First-principles data

Within HSE, AlGa₂Mg₄Ba [P4/mmm, No. 123] is found to have a compression modulus of 40 GPa. Within GGA-PBEsol, GaB₂P₃ [Imm2, No. 44] (remark: doubtful) is found to have a total (electronic + ionic) dielectric constant of 11.2. Within r²SCAN, GaPdHfLi [F4̄3m, No. 216] is found to have a CBM effective mass of 1.08 m_e. Hg₅MgSe₂Te₄ [Cm, No. 8] (pressure: 2 GPa) was studied in r²SCAN, where its V/N equals 31.6 A^3/atom. Within HSE, Mg2STe [P3m1] is found to have a calculated E_gap of 2.39 eV. PdCoMn₄V₆ [I4/mmm, No. 139] was studied in r²SCAN (remark: doubtful), where its DOS within ~0.4 eV of EF equals 0.754 states/eV per atom, its electron spin polarization in an energy window around EF equals 17.65 %, its arithmetic mean of the Voigt and Reuss shear moduli equals 71.68 GPa, its Hill-averaged Young's modulus equals 173.6 GPa, its maximum zone-centre phonon frequency ω_max of the modelled cell equals 294.3 1/cm and its highest spin magnetic moment among all atomic sites equals 2.843 μ_B. Zn₂Pd₂Ca [I4/mmm, No. 139] was studied in HSE12, where its lowest optical-branch frequency at the BZ center (negative for an imaginary mode) equals 75.52 1/cm. Within r²SCAN, InGa₄Sb₅ [Imm2, No. 44] (remark: doubtful: the gap is so narrow that the bands may be inverted) is found to have a CBM effective mass of 0.02 m_e. Sr₃As₂P [P6̄2m, No. 189] was studied in TM, where its V/N equals 29.5 A^3/atom. Cd₄SSe₃ [Cm, No. 8] was studied in Stillinger-Weber (force field), where its V/N equals 26.9 A^3/atom. Within r2SCAN+D3(BJ), Pd₂MgCaO₆ [Amm2, No. 38] is found to have a total (electronic + ionic) dielectric constant of 18.1. Al₂CS [P4̄m2, No. 115] was studied in GGA-PBEsol, where its V/N equals 15.2 A^3/atom.